Computed values

With r2SCAN, we obtain for VRuB2 (Pmc2_1) a magnitude of the Ru quadrupole coupling constant of 72.3 MHz and a highest Ru NQR frequency of 19.4 MHz. Calculations on TiPdZn2 (F-43m) with r2SCAN yield a ratio of absorption cross-section to particle volume for a small sphere suspended in water at wavelengths of 400 to 700 nm of 16 μm²/μm³ and a ratio of absorption cross-section to particle volume for a small sphere suspended in water at wavelengths of 700 to 1350 nm of 4.5 μm²/μm³. Calculations on Ni3InAs (Pbcm) with r2SCAN yield a magnitude of the As quadrupole coupling constant of 68.3 MHz and a highest As NQR frequency of 34.6 MHz. With r2SCAN+rVV10, we obtain for BaCu2Sb2Se6 (P-1) an E_form of -0.52 eV atom⁻¹. With r2SCAN, we obtain for YNi2Zn9 (I4_1/amd) a R at λ = 450 nm of 60 %, a R at λ = 550 nm of 56 %, a R at λ = 633 nm of 59 % and a R at λ = 650 nm of 60 %. With r2SCAN, we obtain for Hf3CPN (P-3m1) a calculated energy gap including spin-orbit interaction of 0.00 eV. With r2SCAN, we obtain for Ca2RuRhSi2 (P-4m2) a real part ε1 of the complex permittivity for 633 nm light of 1.0 and an imaginary part of the dielectric constant at a wavelength of 633 nm of 15. Calculations on C20H30Cl2MnN8O4 (P-1) with r2SCAN+SOC yield a magnetic anisotropy constant K of 0.0080 MJ/m³ and a magnetocrystalline anisotropy (MCA) of 0.031 meV per magnetic atom. Calculations on C4H6ClLiN2 (Pca2_1) with r2SCAN yield a r2SCAN band gap without spin-orbit coupling of 5.14 eV. Calculations on AuSb2O6 (P4_2/mnm) with HSE06 yield a calculated smallest direct gap of 0.18 eV. Calculations on KTl2MnBr6 (P-1) with HSE06 yield a magnitude of the largest Mn magnetic moment within atomic spheres of 3.96 μ_B. Calculations on Ta2Ir2GaSb (I-42d) with r2SCAN shifted to the HSE06 gap yield a calculated energy difference ΔE (absorption onset minus band gap) of 0.47 eV, an optical absorption edge at 10 μm⁻¹ (direct transitions only) of 2.44 eV, a direct contribution to the absorption coefficient at 589 nm of 2.0 per μm and a η_max of an ideal 0.5 μm thick solar cell (direct transitions only) of 18.2 %. Calculations on Zn3Sb4O6F6 (I-43m) with r2SCAN yield a ratio of bulk modulus to shear modulus of 2.73, a vl of 4.71 km s⁻¹, a shear sound velocity of 2.34 km s⁻¹, a Debye sound velocity vD of 2.63 km s⁻¹, a Debye temperature of 322 K and a minimum lattice thermal conductivity κ_min of 0.89 W/(m K). Calculations on C11H10ClNO3 (P2_1) with r2SCAN+rVV10 yield a ΔE_hull of 239 meV atom⁻¹, a cohesive energy Ec of 5.02 eV atom⁻¹ and a density ρ of 1.57 g/cm^3. Calculations on Hf3Rh2Zn3 (P-62m) with r2SCAN yield a Hf 5d projected DOS at the Fermi level (states/eV per Hf atom) of 0.75, a Rh 4d projected DOS at the Fermi level (states/eV per Rh atom) of 0.25 and a Zn 3d projected DOS at the Fermi level (states/eV per Zn atom) of 0.010. With r2SCAN+U+rVV10, we obtain for PbCo2Cl6 (C2/m) a ΔE_hull of 115 meV atom⁻¹, a density ρ of 3.61 g/cm^3 and a heat of formation with spin-orbit effects included of -1.020 eV atom⁻¹. With HSE06, we obtain for C3H8N2O (P21/c) a calculated smallest direct gap of 6.53 eV and a calculated energy gap including spin-orbit interaction of 6.49 eV. With r2SCAN, we obtain for Y4CoZn (C2/c) an average atomic basin volume of yttrium from Bader analysis of 21.9 Å³, an average atomic basin volume of cobalt from Bader analysis of 28.8 Å³ and an average atomic basin volume of zinc from Bader analysis of 38.3 Å³. With r2SCAN, we obtain for HfNiGa4 (Cmcm) an imaginary part of the interband dielectric function at 3 eV of 23 and an imaginary part of the interband dielectric function at 5 eV of 11. With r2SCAN, we obtain for Mg3TeO6 (magnesium orthotellurate) (P2_1/c) a ΔE_hull of 49 meV atom⁻¹, a cohesive energy Ec of 4.73 eV atom⁻¹, a density ρ of 4.76 g/cm^3 and a heat of formation with spin-orbit effects included of -2.280 eV atom⁻¹. In the lab, Mg3TeO6 (R-3) shows a density of 4.45 g/cm³ (single crystal, X-ray density, X-ray diffraction). Calculations on Na2CrSe3 (C2/m) with r2SCAN yield an atomic volume of 21.9 Å^3/atom. With r2SCAN, we obtain for Mo3S3Br (R-3) a Bader partial charge averaged over Mo sites of 1.02 e, a Bader partial charge averaged over S sites of -0.86 e and a Bader partial charge averaged over Br sites of -0.46 e. Calculations on Rb2PdI3F (Amm2) with HSE06 yield a calculated smallest direct gap of 1.67 eV, a calculated energy gap including spin-orbit interaction of 1.48 eV and a calculated min. direct gap (incl. SOC) of 1.61 eV. Calculations on V5Pt4Ga (P4/mmm) with r2SCAN yield a Fermi-level density of states of 0.59 per eV per atom.